Calculated properties

Fe14CoIr (Cmmm); r2SCAN; net spin moment 2.52 μB per atom
beta-ZnB4O7; r²SCAN shifted to the HSE06 gap; direct optical absorption onset E_onset at 1 μm⁻¹ 8.43 eV; calculated E_onset − E_g 0.69 eV; direct optical absorption onset E_onset at 10 μm⁻¹ 8.91 eV; absorption coefficient at 589 nm from direct transitions 0.00 per μm; ideal PCE at 0.5 μm absorber thickness (direct transitions only) 0.0 %
C16H11NO2 (P-1, #2); r²SCAN+rVV10; E above hull 232 meV atom⁻¹; atomisation energy per atom 5.39 eV atom⁻¹; D_calc 1.48 g/cm³
VPd6Cu2 (C2/m); r2SCAN; average volume per atom 14.1 Å³ per atom
Pd2CuAg6 (C2/m, #12); r2SCAN; interband ε_2 at 3 eV 7.2; interband ε_2 at 5 eV 3.9
Er6Cu16Al7 (Fm-3m); r2SCAN; average volume of erbium atoms by Bader partitioning 17.0 Å3; average volume of copper atoms by Bader partitioning 17.2 Å3; average volume of aluminum atoms by Bader partitioning 10.2 Å3
Ti3Cu4Sn4 (Immm, #71); r2SCAN; worst-axis ρ_0λ 41.8 ×10⁻¹⁶ Ω m²; current spin polarization -56 %
MnPtZn4 (Cmmm, #65); r2SCAN; average volume of manganese atoms by Bader partitioning 11.2 Å3; average volume of platinum atoms by Bader partitioning 20.8 Å3; average volume of zinc atoms by Bader partitioning 13.3 Å3